First-principles data

[r2SCAN+rVV10] Ba2Sb2S5 [Ima2]: hole mass (along b) = 0.20 m_e, hole mass (along c) = 0.21 m_e, hole mass (along a) = 0.23 m_e